r2SCAN predicts that an In atom (neighbours O at 2.08, 2.09, 2.10, 2.14 and 2.28 Å; nearest metal Zn at 3.05 Å) in a-In-Zn-O (cation ratio In:Zn = 1:2) (defect-free, melt-quenched sample 6) (remark: not checked against measurements; a learned potential made the glass) has an initial-state In 1s binding-energy shift (relative to its element's mean in the defect-free film) of 0.09 eV.
RPBE ΔSCF on r2SCAN+rVV10 geometries gives a surface Cu atom (bonded to 9 Cu, and to F of the adsorbate; 0.1 Å above the adsorbate-free surface's top heavy atom; one of 7 alike) beside the adsorbed product of the step MoF6 → MoF5* + F* on bare Cu(111) (coverage 1.14 per nm²) (remark: its lab check passed, but had no case like this; may be in another magnetic state; the product may have lower forms) a core-level Cu 2p3/2 binding energy (from the Fermi level, calibrated to one measured line) of 932.13 eV and a core-level Cu 2p3/2 binding-energy shift (relative to the substrate's own line) of -0.68 eV.
ωB97M-V//r2SCAN+rVV10 predicts that the reaction Zr(CH3COO)* + F* + CH3COOH(g) → Zr(CH3COO)2* + HF(g) at a top Zr atom (originally bonded to 6 F; already out on the surface, 6.4 Å from its lattice site) on fluorinated m-ZrO$_{2}$(-111), F areal density 18.0 × 10¹⁴ cm⁻² (1.33 nm² cell of a rebuilt version of the surface) (remark: not checked against measurements; the surface has many rebuilt forms, and lower ones may exist; the surface is metastable, as it has a lower form) has a reaction energy of the ligand's uptake of -0.59 eV.
RPBE gives Ir(111)/Ru(0001) (coherent interface, interfacial solute: Cu) (one solute atom per 0.77 nm², with Ru strained 0.5% and 0.5% to fit a 1:1 surface-cell match at 0° rotation) (remark: not checked against measurements; an idealized interface, with no sites tried inside the Ru) a segregation energy from a substitutional site in bulk Ir (negative if bound) (most stable site) of -0.04 eV.
r2SCAN on r2SCAN+rVV10 geometries gives intact adsorbed B(OEt)3 on silanol-terminated SiO$_{2}$ (α-cristobalite, (101) face) with 4.9 single ≡Si–OH sites per nm² (at a coverage of 0.61/nm²) a shift of the vacuum level by the adsorbate (relative to the adsorbate-free surface) of -0.74 eV.
r2SCAN+rVV10//rev-vdW-DF2 predicts that SiH4 adsorbed on Si-terminated MnP-type RhSi(011) (axes b < a < c) precovered with 4.4 PF3 per nm² (surface cell area 1.58 nm²) (remark: the same calculation in rev-vdW-DF2 missed its lab check on clean surfaces; an adsorbed state may be short-lived; it may split as it lands; it binds differently on the clean surface) has a change in adsorption energy from the clean surface (positive if weaker) of 0.25 eV.
r2SCAN predicts that a Ga atom (neighbours O at 1.82, 1.84, 1.85 and 1.85 Å; nearest metal Ga at 2.94 Å; 2.8 Å from the defect) at interstitial H (charge +1; as a hydroxyl; nearest metals Ga at 2.4 Å, Zn at 2.7 Å, Ga at 2.8 Å, Zn at 2.8 Å and Ga at 3.4 Å) in a-Ga-Zn-O (cation ratio Ga:Zn = 1:1) (remark: such values missed their lab check; a learned potential made the glass) has a quadrupole coupling C_Q of ⁷¹Ga of 4.8 MHz and a field-gradient asymmetry η of 0.36.
PBEsol predicts that V$_{Ta}$-mediated Ti$_{Ta}$ diffusion in bcc Ta (path: the lowest for long-range travel) (remark: a rival form or path lies close; this method missed its lab check) has a migration barrier at a hydrostatic volume change of -1.5% of 0.740 eV, a migration barrier at a hydrostatic volume change of +1.5% of 0.749 eV, a migration barrier at -2% biaxial strain in the (110) plane in the most favourable orientation of 0.658 eV, a migration barrier at +2% biaxial strain in the (110) plane in the most favourable orientation of 0.649 eV, a migration barrier at -1% strain under uniaxial stress along [100] in the most favourable orientation of 0.740 eV and a migration barrier at +1% strain under uniaxial stress along [100] in the most favourable orientation of 0.741 eV.